Computed values

crystal; space group; functional; density [g/cm³]; energy above competing phases [meV/atom]; cohesive energy [eV/atom]; states at Fermi level [per eV per atom]
PdTeI; P42/mmc; r2SCAN+rVV10; 6.81; -36; 3.15; 0.31